| Compound | Symmetry | System | Theory | Remark | Result |
|---|---|---|---|---|---|
| tantalum niobium oxide TaNbO₅ | P2/m, #10 | 20 GPa | PBEsol | - | harmonic mean of the directional hole effective masses 2.373 m_0 |
| Y₄Sc₂InGaN₈ | Cm, #8 | ε_biax = -3.6% in the (001) plane | PBEsol | - | harmonic mean of the directional hole effective masses 0.651 m_0; strain energy Es 43.58 meV atom⁻¹; average in-plane stress (tensile positive) -15.76 GPa |
| ZrSnS4 | P-3m1 | - | r2SCAN+rVV10 | - | harmonic mean of the directional hole effective masses 0.769 m_0 |
| titanium hafnium carbide TiHfC₂ | R3m, #160 | - | rev-vdW-DF2 | doubtful | harmonic mean of the directional hole effective masses 0.839 m_0 |
| ZrGeSi2O8 | C2/m | - | r2SCAN | - | harmonic mean of the directional hole effective masses 1.507 m_0 |
| aluminum orthophosphate | Pnma, #62 | - | PBEsol | - | harmonic mean of the directional hole effective masses 1.811 m_0 |
| CsSbO₂ | C2/c, #15 | - | PBE | doubtful | harmonic mean of the directional hole effective masses 3.134 m_0 |
| GaAlO3 | Cm | +1.5% biaxial strain in the (100) plane | PBEsol | doubtful | harmonic mean of the directional hole effective masses 3.342 m_0 |
| GeBi₃SbS₇ | P3m1, #156 | - | r2SCAN | doubtful | harmonic mean of the directional hole effective masses 0.663 m_0 |
| anhydrite II (anhydrous calcium sulfate) | - | +1.6% [100] uniaxial strain, lateral dimensions fixed | PBEsol | doubtful | harmonic mean of the directional hole effective masses 4.106 m_0 |
| beta-CdH₂O₂ | - | +4.5% strain applied along the [112̄0] axis | LDA | - | harmonic mean of the directional hole effective masses 1.050 m_0; strain energy Es 4.935 meV atom⁻¹; longitudinal stress in uniaxial tension (+) or compression (−) 3.784 GPa |
| magnesium cadmium zinc oxide MgCd₄Zn₃O₈ | Pm, #6 | -2.4% strain applied along the [001] axis | LDA | - | harmonic mean of the directional hole effective masses 0.288 m_0; strain energy Es 1.701 meV atom⁻¹; longitudinal stress in uniaxial tension (+) or compression (−) -1.644 GPa |
| aluminium oxide | R3̄, #148 | - | PBE | - | harmonic mean of the directional hole effective masses 1.972 m_0 |
| AlB₃N₄ | Imm2, #44 | 3 GPa | GFN1-xTB (tight binding) | doubtful: it relaxed to a cell whose proportions differ from the given one's by over 8% | harmonic mean of the directional hole effective masses 2.364 m_0 |
| ZrSnS3Se | P3m1 | - | r2SCAN+rVV10 | - | harmonic mean of the directional hole effective masses 0.338 m_0 |
| GeBi₂Sb₂Te₇ | P3m1, #156 | - | rev-vdW-DF2 | doubtful: the gap is so narrow that the bands may be inverted | harmonic mean of the directional hole effective masses 0.062 m_0 |
| MgGeO₂ | P4/nmm, #129 | - | r2SCAN | doubtful | harmonic mean of the directional hole effective masses 3.099 m_0 |
| W2Mo2SeS7 | Cm | - | PBE | - | harmonic mean of the directional hole effective masses 0.686 m_0 |
| barium aluminum zirconium oxide BaAl₂ZrO₆ | R32, #155 | - | PBE | - | harmonic mean of the directional hole effective masses 1.097 m_0 |
| copper indium tungsten oxide CuInW₂O₈ | C2/c, #15 | ε_biax = -2.4% in the (100) plane | PBEsol | - | harmonic mean of the directional hole effective masses 1.516 m_0; strain energy Es 9.372 meV atom⁻¹; average in-plane stress (tensile positive) -5.215 GPa |
| Ga₅P₂As₂Sb | Imm2, #44 | - | WC | - | harmonic mean of the directional hole effective masses 0.102 m_0 |
| CuAu-ordered AlGaN₂ | - | - | r2SCAN | - | harmonic mean of the directional hole effective masses 0.547 m_0 |
| NaLuS2 | R-3m | +2.4% shear strain between [1-100] and [11-20] | PBEsol+D3 | - | harmonic mean of the directional hole effective masses 0.510 m_0; strain energy Es 1.563 meV atom⁻¹; shear stress component 1.153 GPa |
| yttrium aluminum oxide YAl₃O₆ | R3, #146 | - | PBEsol | doubtful | harmonic mean of the directional hole effective masses 1.046 m_0 |